formula	functional	remark	site-to-site spread (1σ) in the energy of an OH group next to two trapped electrons, referenced to the hydride, for charge state -1 [eV]
H interstitial in amorphous In-Ga-Mg-O (In:Ga:Mg = 1:1:1)	r²SCAN	a learned potential made the glass; not checked against measurements; some of its traps are shallow in r2SCAN, and may ionise in a larger cell	0.38
H interstitial in amorphous In-Mg-Zn-O (In:Mg:Zn = 3:1:2)	DD-PBE0	a learned potential made the glass; not checked against measurements; some of its traps are shallow in r2SCAN, and may ionise in a larger cell	0.43